Simulation summary

formula, space group, method, theoretical band gap [eV]
orthorhombic Ta3NbC4, "Cmmm, orthorhombic", PW91, 0.00